Computed values

Task: estimate the r2SCAN meta-GGA result for tetragonal mercury beryllium sulfide (Hg3BeS4) (space group I-42m, no. 121) (remark: signs depend on the cell's orientation).
Answer: Pockels coefficient (r41) 12.0 pm/V and Pockels coefficient (r63) 11.7 pm/V

Task: estimate the r2SCAN meta-GGA result for SrSi7P10 (space group P1) (remark: signs depend on the cell's orientation).
Answer: Pockels coefficient (r33) 1.70 pm/V, Pockels coefficient (r23) -1.50 pm/V, Pockels coefficient (r42) -1.44 pm/V, Pockels coefficient (r12) 1.11 pm/V, Pockels coefficient (r63) 0.98 pm/V and Pockels coefficient (r22) 0.89 pm/V

Task: estimate the r2SCAN and r2SCAN+rVV10 result for triclinic ZnIn2Te2Se2 (space group P1, no. 1) (remark: signs depend on the cell's orientation).
Answer: Pockels coefficient (r61) 0.30 pm/V, Pockels coefficient (r51) -0.24 pm/V, Pockels coefficient (r21) 0.22 pm/V, Pockels coefficient (r62) 0.17 pm/V, Pockels coefficient (r31) -0.12 pm/V and Pockels coefficient (r13) -0.07 pm/V

Q: What does r2SCAN and r2SCAN+rVV10 give for triclinic TeS (space group P1, no. 1) (remark: signs depend on the cell's orientation)?
A: The Pockels coefficient (r31) is -3.63 pm/V, the Pockels coefficient (r63) is -3.61 pm/V, the Pockels coefficient (r13) is 3.11 pm/V, the Pockels coefficient (r23) is -3.08 pm/V, the Pockels coefficient (r43) is 2.41 pm/V and the Pockels coefficient (r41) is -1.69 pm/V.

Task: estimate the r2SCAN and r2SCAN+rVV10 result for monocarbonate AFm (Ca4Al2(CO3)(OH)12·5H2O) (remark: signs depend on the cell's orientation).
Answer: Pockels coefficient (r63) -0.15 pm/V, Pockels coefficient (r43) 0.12 pm/V, Pockels coefficient (r42) 0.12 pm/V, Pockels coefficient (r32) -0.12 pm/V, Pockels coefficient (r13) -0.12 pm/V and Pockels coefficient (r33) 0.10 pm/V

Task: estimate the r2SCAN and r2SCAN+rVV10 result for Cd4Te2SeS (space group I-42m) (remark: signs depend on the cell's orientation).
Answer: Pockels coefficient (r41) -4.15 pm/V and Pockels coefficient (r63) -3.92 pm/V

Q: What does r2SCAN meta-GGA give for SrScPO (space group Pmc21) (remark: signs depend on the cell's orientation)?
A: The Pockels coefficient (r33) is 6.77 pm/V, the Pockels coefficient (r42) is 1.32 pm/V, the Pockels coefficient (r23) is 1.05 pm/V, the Pockels coefficient (r13) is 0.54 pm/V and the Pockels coefficient (r51) is -0.01 pm/V.

Task: estimate the r2SCAN and r2SCAN+rVV10 result for tetragonal K2CaZr(C2O4)4·8H2O (space group I-4, no. 82) (remark: signs depend on the cell's orientation).
Answer: Pockels coefficient (r13) -0.58 pm/V, Pockels coefficient (r51) -0.55 pm/V, Pockels coefficient (r41) -0.04 pm/V and Pockels coefficient (r63) -0.03 pm/V

Task: estimate the r2SCAN meta-GGA result for monoclinic Cu3TaTeSe2S (space group Cm, no. 8) (remark: signs depend on the cell's orientation).
Answer: Pockels coefficient (r13) 0.89 pm/V, Pockels coefficient (r51) 0.89 pm/V, Pockels coefficient (r21) -0.80 pm/V, Pockels coefficient (r23) -0.74 pm/V, Pockels coefficient (r42) -0.61 pm/V and Pockels coefficient (r62) -0.56 pm/V

Task: estimate the r2SCAN and r2SCAN+rVV10 result for rhombohedral magnesium indium selenide (Mg3In2Se6) (space group R3, no. 146) (remark: signs depend on the cell's orientation).
Answer: Pockels coefficient (r33) -2.87 pm/V, Pockels coefficient (r11) -1.93 pm/V, Pockels coefficient (r13) 1.68 pm/V, Pockels coefficient (r51) 0.85 pm/V, Pockels coefficient (r22) -0.14 pm/V and Pockels coefficient (r41) 0.10 pm/V

Q: What does r2SCAN meta-GGA give for AlSbO4 (space group I41md) (remark: signs depend on the cell's orientation)?
A: The Pockels coefficient (r13) is 0.29 pm/V, the Pockels coefficient (r51) is -0.17 pm/V and the Pockels coefficient (r33) is 0.08 pm/V.

Task: estimate the r2SCAN and r2SCAN+rVV10 result for kaolinite (Al2Si2O5(OH)4) (remark: signs depend on the cell's orientation).
Answer: Pockels coefficient (r33) -2.99 pm/V, Pockels coefficient (r13) -0.34 pm/V, Pockels coefficient (r52) -0.29 pm/V, Pockels coefficient (r62) -0.21 pm/V, Pockels coefficient (r53) 0.19 pm/V and Pockels coefficient (r63) -0.15 pm/V

Task: estimate the r2SCAN and r2SCAN+rVV10 result for monoclinic Ga3AsTe2Se (space group Cm, no. 8) (remark: signs depend on the cell's orientation).
Answer: Pockels coefficient (r11) -1.65 pm/V, Pockels coefficient (r33) -1.39 pm/V, Pockels coefficient (r13) -0.65 pm/V and Pockels coefficient (r51) -0.64 pm/V

Q: What does r2SCAN meta-GGA give for kesterite Cu2ZnGeS4 (space group I-4) (remark: signs depend on the cell's orientation)?
A: The Pockels coefficient (r41) is 2.88 pm/V, the Pockels coefficient (r63) is 2.73 pm/V, the Pockels coefficient (r51) is 1.71 pm/V and the Pockels coefficient (r13) is 1.35 pm/V.

Q: What does r2SCAN meta-GGA give for wurtzite ZnSe (space group P63mc) (remark: signs depend on the cell's orientation)?
A: The Pockels coefficient (r33) is -2.68 pm/V, the Pockels coefficient (r13) is 1.24 pm/V and the Pockels coefficient (r51) is 1.19 pm/V.

Task: estimate the r2SCAN meta-GGA result for PrP3O9·3H2O (space group P-6) (remark: signs depend on the cell's orientation).
Answer: Pockels coefficient (r22) 0.78 pm/V and Pockels coefficient (r11) 0.40 pm/V

Q: What does r2SCAN meta-GGA give for monoclinic Cu2ZnSiSe2S2 (space group C2, no. 5) (remark: signs depend on the cell's orientation)?
A: The Pockels coefficient (r63) is 0.93 pm/V, the Pockels coefficient (r52) is 0.90 pm/V, the Pockels coefficient (r32) is 0.83 pm/V, the Pockels coefficient (r12) is -0.82 pm/V, the Pockels coefficient (r43) is 0.72 pm/V and the Pockels coefficient (r61) is -0.59 pm/V.

Task: estimate the r2SCAN meta-GGA result for triclinic ordered Hf0.75Zr0.25O2 (space group P1, no. 1) (remark: signs depend on the cell's orientation).
Answer: Pockels coefficient (r32) -7.11 pm/V, Pockels coefficient (r22) 6.75 pm/V, Pockels coefficient (r12) -2.41 pm/V, Pockels coefficient (r43) -1.93 pm/V, Pockels coefficient (r61) -1.22 pm/V and Pockels coefficient (r33) -0.27 pm/V

Q: What does r2SCAN and r2SCAN+rVV10 give for orthorhombic NH4NaSO4·2H2O (space group P2_12_12_1, no. 19) (remark: signs depend on the cell's orientation)?
A: The Pockels coefficient (r41) is 0.77 pm/V, the Pockels coefficient (r52) is 0.33 pm/V and the Pockels coefficient (r63) is -0.04 pm/V.

Task: estimate the r2SCAN meta-GGA result for orthorhombic Mg2AsN3 (space group Cmc2_1, no. 36) (remark: signs depend on the cell's orientation).
Answer: Pockels coefficient (r33) 1.56 pm/V, Pockels coefficient (r51) 0.13 pm/V, Pockels coefficient (r42) 0.13 pm/V, Pockels coefficient (r13) 0.12 pm/V and Pockels coefficient (r23) 0.00 pm/V

Q: What does r2SCAN meta-GGA give for monoclinic KHTeOF4 (space group P2_1, no. 4) (remark: signs depend on the cell's orientation)?
A: The Pockels coefficient (r52) is 0.17 pm/V and the Pockels coefficient (r63) is -0.14 pm/V.

Q: What does r2SCAN meta-GGA give for monoclinic SrGeS2 (space group Pm, no. 6) (remark: signs depend on the cell's orientation)?
A: The Pockels coefficient (r62) is 43.7 pm/V, the Pockels coefficient (r11) is 8.21 pm/V, the Pockels coefficient (r42) is 8.09 pm/V, the Pockels coefficient (r21) is 7.72 pm/V, the Pockels coefficient (r31) is -2.46 pm/V and the Pockels coefficient (r51) is 1.81 pm/V.

Q: What does r2SCAN meta-GGA give for trigonal LaInTeO6 (space group P312, no. 149) (remark: signs depend on the cell's orientation)?
A: The Pockels coefficient (r22) is 1.51 pm/V and the Pockels coefficient (r41) is 0.47 pm/V.

Task: estimate the r2SCAN and r2SCAN+rVV10 result for Ga2Te2Se (space group Cc) (remark: signs depend on the cell's orientation).
Answer: Pockels coefficient (r42) -1.77 pm/V, Pockels coefficient (r62) 0.53 pm/V, Pockels coefficient (r23) -0.01 pm/V and Pockels coefficient (r21) 0.00 pm/V